{"formula": "clean (110) surface of tungsten in comparison with amorphous SiO2 bearing 4.1 OH per square nanometer", "case": "initial uptake of (cyclopentadienyl)tris(dimethylamido)hafnium after the inhibitor 1-hexyne (100 Pa; a full layer wherever it stays), precursor supplied at 10 Pa", "xc": "transition-state theory on optB88-vdW//r2SCAN+rVV10 (no better than guessing on published processes)", "remark": "r2SCAN+rVV10 missed its lab check on sticking probabilities; first steps on ideal surfaces, not a film's selectivity; one patch of a glass that a learned potential made; the slab has a lower form; this approach missed its lab check on selectivity; uptake on W(110) is rough", "lg of the substrate-to-substrate uptake rate ratio, W(110) divided by SiO2, T = 150 °C": -65.3, "lg of the substrate-to-substrate uptake rate ratio, W(110) divided by SiO2, T = 250 °C": -54.9, "lg of the substrate-to-substrate uptake rate ratio, W(110) divided by SiO2, T = 350 °C": -47.8}